Calculated properties

formula; space group; case; theory; remark; binding energy of interstitial P to the vacancy (positive if they attract, without zero-point energy) [eV]; binding energy of interstitial P to the vacancy (positive if they attract, with zero-point energy from r2SCAN) [eV]
cubic cobalt monoaluminide; Pm-3m; phosphorus trapped by the cobalt vacancy, P coordinated by 8 Al and 6 Co; r²SCAN+rVV10 on rescaled r²SCAN geometries; "not checked against measurements; run without spin, though r2SCAN would give the crystal moments; the small cell strains the interstitial, raising its energy"; 4.77; 4.81